Crystal, Space group, Case, Functional, Remark, Result
SrCa₂Zn₉, R-3m, -, DFT (r2SCAN), -, density of states within about 0.4 eV of the Fermi energy 0.378 states/eV per atom
SrMg₂Zn₂Ge₂, R-3m, -, vdW-DF-C09, -, density of states within about 0.4 eV of the Fermi energy 0.234 states/eV per atom
Ta₂WRu₉, P4/mmm, "neutral W(Ru) (site 1 of 4), supercell of 48 atoms", DFT-PBEsol, -, density of states within about 0.4 eV of the Fermi energy 1.015 states/eV per atom
TaS₂, R-3m, "Au(Ta), substituted fraction x = 1/8", rVV10, -, density of states within about 0.4 eV of the Fermi energy 0.481 states/eV per atom
Cu₃AsTe₄, Pmn2₁, "Pb(As), substituted fraction x = 1/4", DFT-PBEsol, -, density of states within about 0.4 eV of the Fermi energy 0.448 states/eV per atom
Ca2Ti2S5O, Fmm2, -, DFT-PBEsol, -, density of states within about 0.4 eV of the Fermi energy 0.200 states/eV per atom
Pt₃AgCu₈, Pmmm, "Zn(Pt) (next to 12 Cu), substituted fraction x = 1/12", r2SCAN+rVV10, -, density of states within about 0.4 eV of the Fermi energy 0.351 states/eV per atom
V4AlSe8, F-43m, "Mo substituting for V, 1 in 8", DFT-PBEsol, -, density of states within about 0.4 eV of the Fermi energy 0.389 states/eV per atom; spin polarisation near the Fermi level 6.98 %; total spin magnetic moment of the cell 6.995 μ_B; maximum site-projected spin moment 1.211 μ_B
MgPt₉Al₂, P4/mmm, -, r2SCAN+SOC, -, density of states within about 0.4 eV of the Fermi energy 0.630 states/eV per atom
omega-phase Ti, -, "Ga(Ti) (11-fold site), substituted fraction x = 1/36", mBEEF, -, density of states within about 0.4 eV of the Fermi energy 1.058 states/eV per atom
BaTaO₃, Pm-3m, -, DFT-PBEsol, -, density of states within about 0.4 eV of the Fermi energy 0.228 states/eV per atom; G_H 97.06 GPa; polycrystalline Young's modulus (Hill) 250.2 GPa; single-crystal elastic constant C11 386.6 GPa; single-crystal elastic constant C12 102.5 GPa; single-crystal elastic constant C44 74.90 GPa
L12 NbRu₃, -, "Ge(Nb), Ge doping level: 12.5%", hybrid DFT (HSE06), -, density of states within about 0.4 eV of the Fermi energy 0.818 states/eV per atom
Mn₃Co, Fm-3m, "Fe(Mn) (next to 8 Mn), substituted fraction x = 1/24", DFT-PBEsol, doubtful, density of states within about 0.4 eV of the Fermi energy 1.188 states/eV per atom; spin polarisation near the Fermi level 32.44 %; total spin magnetic moment of the cell 46.08 μ_B; maximum site-projected spin moment 2.544 μ_B
IrNiSi₄, R-3m, "Sb(Si) (4-fold site), substituted fraction x = 1/16", DFT (LDA), -, density of states within about 0.4 eV of the Fermi energy 0.268 states/eV per atom
Pd₂CuAs, Fm-3m, -, rVV10, -, density of states within about 0.4 eV of the Fermi energy 0.451 states/eV per atom
B₃N₂As, P3m1, "neutral V(B) (site 3 of 6), supercell of 48 atoms", hybrid DFT (HSE06), -, density of states within about 0.4 eV of the Fermi energy 0.034 states/eV per atom
TiPd3, I4/mmm, "Cd substituting for Pd (site 2 of 2), 1 in 24", HSE12, -, density of states within about 0.4 eV of the Fermi energy 0.273 states/eV per atom
Hf2AgCu, P4mm, "neutral Hf vacancy (next to 4 Ag, 2 Cu and 8 Hf), 32-atom cell", DFT (r2SCAN), -, density of states within about 0.4 eV of the Fermi energy 0.569 states/eV per atom
Cu2Sb-type MnAlGe, P4/nmm, "As substituting for Ge, 1 in 8", DFT (r2SCAN), -, density of states within about 0.4 eV of the Fermi energy 0.362 states/eV per atom; spin polarisation near the Fermi level 27.43 %; total spin magnetic moment of the cell 20.34 μ_B; maximum site-projected spin moment 2.878 μ_B
Ta₄ScV₇, P2/m, dopants far apart, AM05, "doubtful: the average over energy may be far from the value at the Fermi level itself, and can even change the other way", density of states within about 0.4 eV of the Fermi energy 1.381 states/eV per atom
Y2PTe, R-3m, -, DFT (r2SCAN), -, density of states within about 0.4 eV of the Fermi energy 0.352 states/eV per atom
Mg₂Zr₅ScRu₄, I4/mmm, -, DFT-PBEsol, -, density of states within about 0.4 eV of the Fermi energy 0.636 states/eV per atom; excess enthalpy over a mechanical mixture of P4/mmm MgSc₃Ru₂ and P4/mmm MgZr₃Ru₂ 3.448 meV atom⁻¹
TaMo₃Ge₄Si₄, Pm, "Al(Si) (next to 3 Ge, 3 Mo, 2 Si and 2 Ta), substituted fraction x = 1/8", optPBE-vdW, -, density of states within about 0.4 eV of the Fermi energy 0.322 states/eV per atom
Hf3VN4, R-3m, "Nb substituting for Hf (site 1 of 3), 5.56% Nb", MS1, -, density of states within about 0.4 eV of the Fermi energy 0.389 states/eV per atom
MgNiSi, P4/nmm, "Cu substituting for Ni, 1 in 8", DFT (LDA), -, density of states within about 0.4 eV of the Fermi energy 0.475 states/eV per atom
Ag, Fm-3m, "Gd(Ag), substituted fraction x = 1/27", WC, doubtful, density of states within about 0.4 eV of the Fermi energy 0.382 states/eV per atom; spin polarisation near the Fermi level -23.72 %
Pt₃GaO₈, R-3m, -, HSE06+D3(BJ), -, density of states within about 0.4 eV of the Fermi energy 0.461 states/eV per atom
In₇Al, Fm-3m, "neutral V(Al), supercell of 32 atoms", WC, doubtful, density of states within about 0.4 eV of the Fermi energy 0.561 states/eV per atom
A15 Ta₃Sn, -, -, HSEsol, -, density of states within about 0.4 eV of the Fermi energy 0.796 states/eV per atom
TaIr₅Al₄, P4/mmm, "Nb(Ta), substituted fraction x = 1/4", r2SCAN+D3(BJ), -, density of states within about 0.4 eV of the Fermi energy 0.187 states/eV per atom
Sr₃Pt₈Zn, Cm, "neutral V(Pt) (site 1 of 4), supercell of 36 atoms", SOGGA11, -, density of states within about 0.4 eV of the Fermi energy 0.489 states/eV per atom
Pt₂ZnGa₂, P-3m1, "Cu(Zn), substituted fraction x = 1/6", hybrid DFT (HSE06), -, density of states within about 0.4 eV of the Fermi energy 0.271 states/eV per atom